Simulation summary

PBEsol gives site-exchange disorder in Al3Zr (I4/mmm) (D0_23 structure, long-range order parameter S = 0.00 (1 = ordered, 0 = random)) (remark: the lattice partly rebuilt itself on relaxing; a cell changed shape, which a film might not allow) a shortest Zr–Zr distance of 2.75 Å, a minimum Zr–Al nearest-neighbor distance of 2.70 Å and a shortest Al–Al distance of 2.47 Å.